DFT results

## CdI2-type hafnium disulfide, Ga atom occupying a Hf lattice site
DD-RSH-CAM results
shortest Ga–S bond length, q = +1: 2.27 angstrom
off-centre displacement of the Ga atom at charge +1: 0.88 angstrom
shortest Ga–S bond length, q = -1: 2.48 angstrom
off-centre displacement of the Ga atom at charge -1: 0.01 angstrom